Crystal  Space group  System  Theory  Result
CuAcOTe  No. 129  +2% isotropic strain within the (001) plane  r2SCAN  lowest ω_opt(Γ) (< 0 if imaginary) -28.08 cm-1; average electronic part of the relative permittivity 7.423; polarization-averaged long-wavelength refractive index 2.724
Zn₃BeSe₄  No. 115  -  r2SCAN  lowest ω_opt(Γ) (< 0 if imaginary) 64.12 cm-1; average electronic part of the relative permittivity 6.177; polarization-averaged long-wavelength refractive index 2.485; birefringence Δn (ne − no) 0.011